clean Ir(111), ordered monolayer of the carboxylic acid C13H26O2 (R-COOH → RCOO* + ½ H2, R = dodecyl), grafting density 4.49 molecules/nm², 2 per simulation cell
functional: r²SCAN+rVV10 on rev-vdW-DF2 geometries
remark: not checked against measurements
work function of the uncoated surface: 5.64 eV

clean Al(111), ordered monolayer of the phosphonic acid C6H7O3P (R-PO(OH)2 → RPO3H* + ½ H2, R = phenyl), grafting density 4.84 molecules/nm², 2 per simulation cell
functional: BEEF-vdW on rev-vdW-DF2 geometries
remark: not checked against measurements
work function of the uncoated surface: 4.29 eV

clean Pt(111), ordered monolayer of the phosphonic acid C12H24F3O3P (R-PO(OH)2 → RPO3H* + ½ H2, R = 12,12,12-trifluorododecyl), grafting density 5 molecules/nm², 1 per simulation cell
functional: BEEF-vdW on rev-vdW-DF2 geometries
remark: not checked against measurements
work function of the uncoated surface: 5.92 eV

clean Rh(111), ordered monolayer of the phosphonic acid C6H6F9O3P (R-PO(OH)2 → RPO3H* + ½ H2, R = 1H,1H,2H,2H-perfluorohexyl), grafting density 2.68 molecules/nm², 1 per simulation cell
functional: optB88-vdW on rev-vdW-DF2 geometries
remark: not checked against measurements; noisy by about 0.05 eV
work function of the uncoated surface: 5.46 eV